Within r2SCAN ΔSCF, the S-Ga pair (S_Si–Ga_Si) in diamond cubic Si (Fd-3m) (charge +1, atom: S with 3 Si at 2.36 Å and 1 Ga at 2.64 Å, part of the defect) (remark: such values missed their lab check, which had only other elements; one k-point can split like atoms by about 0.3 eV; less sure, as charge may have moved towards the hole) is found to have a core-level S 2p binding-energy shift (relative to S on Si's site at charge 0) of 0.88 eV and a final-state (screening) part of the S 2p shift (relative to S on Si's site at charge 0) of 0.24 eV. Within ωB97M-V//ωB97X-D3(BJ), the gas-phase dissociative ionization e⁻ + n-C3F7 → CF3CF2CF + F⁺ + 2 e⁻ (parent molecule: heptafluoropropyl radical) (remark: not checked against measurements) is found to have a thermochemical threshold energy at 0 K of 22.16 eV. Within ωB97X-D3(BJ), gaseous In(vinyl)2⁺ (singlet, cation of: divinylindium) is found to have a zero-point energy of 2.297 eV. CH₂NH(ads) → CH₂(ads) + NH(ads) on hexagonal MoSi₂(10-11) (Si termination) was studied in r2SCAN+rVV10//rev-vdW-DF2 (remark: not checked against measurements), where its reaction energy (each species adsorbed separately) equals -0.60 eV. the reaction 1/2 [IrCl3]2(g) + 3/2 H2(g) → Ir(s) + 3 HCl(g) was studied in r2SCAN+rVV10//rev-vdW-DF2 (remark: this method missed its lab check, putting depositions too far uphill), where its electronic reaction energy equals -2.02 eV, its reaction free energy with each gas at 1 bar (200 °C) equals -2.71 eV, its reaction free energy with each gas at 1 bar (300 °C) equals -2.85 eV and its reaction free energy with each gas at 1 bar (400 °C) equals -2.99 eV. Within transition-state theory with Eckart tunneling on PW6B95-D3(BJ)//ωB97X-D3(BJ), the gas-phase oxidative addition Mo(CH2CHCH2)Cp(CO) + H2O → MoH(CH2CHCH2)Cp(OH)(CO) (remark: the same calculation in ωB97M-V missed its lab check on rates; part of the path wasn't followed, so the barrier may be higher; may be far slower at low pressure) is found to have a log10 of the rate constant in cm³ molecule⁻¹ s⁻¹ (100 °C, high-pressure limit) of -18.5, a log10 of the rate constant in cm³ molecule⁻¹ s⁻¹ (200 °C, high-pressure limit) of -17.6, a log10 of the rate constant in cm³ molecule⁻¹ s⁻¹ (300 °C, high-pressure limit) of -17.0 and a log10 of the rate constant in cm³ molecule⁻¹ s⁻¹ (400 °C, high-pressure limit) of -16.5. C on Si's site next to interstitial Li in α-quartz SiO2 (P3221) (charge -1, atom: C with 2 O at 1.33 to 1.36 Å, part of the defect) was studied in r²SCAN, where its Bader charge of C (ground state) equals 1.20 e. Within PBEsol, polar orthorhombic ZrO₂ (space group 29) with a cation-site Ge fraction of 6.25% ((001) film at -3% biaxial strain, one quasi-random Zr30Ge2O64 cell, uniform polarization reversal with oxygen crossing the cation planes, through Pbcm) (remark: the same calculation in r2SCAN+rVV10 missed its lab check; real films switch at far lower fields) is found to have an intrinsic coercive field from the path's steepest slope (forward) of 10.8 MV/cm and an intrinsic coercive field from the path's steepest slope (backward) of 10.6 MV/cm.